Formula & Case & Method & Remark & Common logarithm of the rate coefficient in s⁻¹ for reaction from the adsorbed state at T = 300 °C & Common logarithm of the rate coefficient in s⁻¹ for reaction from the adsorbed state at T = 400 °C \\
\hline
α-cristobalite SiO2(101) slab with 4.9 single Si–OH groups per square nanometer of surface & reaction O-Si(SiCl3)(OH)2* + H2O → O-Si(OH)3* + SiHCl3 (co-reactant's ligand exchange; following O-H* + Si2Cl6 → O-Si(SiCl3)Cl2* + HCl and then O-Si(SiCl3)Cl2* + H2O → O-Si(SiCl3)Cl(OH)* + HCl and then O-Si(SiCl3)Cl(OH)* + H2O → O-Si(SiCl3)(OH)2* + HCl; the grafted Si is bonded to one O of the surface; SiCl3 = trichlorosilyl), 1.63 nm² cell & transition-state theory on r2SCAN+rVV10 & this method missed its lab check on barriers; a higher saddle may lie on the way & 1.9 & 3.3 \\